First-principles data

Ir1 La1 Y1 in No. 12, 193Ir Mössbauer spectrum | r2SCAN | isomer shift against Ir metal (Ir): 2.46 mm/s
B2 Co1 Ir1 N2 Y2 in No. 115, 193Ir Mössbauer spectrum | r2SCAN | isomer shift against Ir metal (Ir): 1.38 mm/s
Ag1 Ba6 Ir1 in No. 163, 193Ir Mössbauer spectrum | r2SCAN | isomer shift against Ir metal (Ir): 3.10 mm/s
Ir1 Ni2 Ta1 in No. 38, 193Ir Mössbauer spectrum | r2SCAN | isomer shift against Ir metal (Ir): 1.29 mm/s
Ca1 Ga4 Ir4 La1 in No. 123, 193Ir Mössbauer spectrum | r2SCAN | isomer shift against Ir metal (Ir): -0.29 mm/s
Cu2 Ir1 O6 Zn1 in No. 1, 193Ir Mössbauer spectrum | r2SCAN | isomer shift against Ir metal (Ir): 0.42 mm/s
In2 Ir2 Mg1 in No. 71, 193Ir Mössbauer spectrum | r2SCAN | isomer shift against Ir metal (Ir): -0.01 mm/s
SrIr2Zn5 in Immm, 193Ir Mössbauer spectrum | r2SCAN | isomer shift against Ir metal (Ir): 0.76 mm/s
C26H22Cl2IrN6 in No. 2, 193Ir Mössbauer spectrum | r2SCAN+rVV10 | isomer shift against Ir metal (Ir): -0.56 mm/s
Ir2 La6 Pt1 in No. 162, 193Ir Mössbauer spectrum | r2SCAN | isomer shift against Ir metal (Ir): 3.78 mm/s
Ir1 Pd6 Ta2 in No. 12, 193Ir Mössbauer spectrum | r2SCAN | isomer shift against Ir metal (Ir): 0.79 mm/s
Ir1 Nb14 Pd1 in No. 65, 193Ir Mössbauer spectrum | r2SCAN | isomer shift against Ir metal (Ir): 1.75 mm/s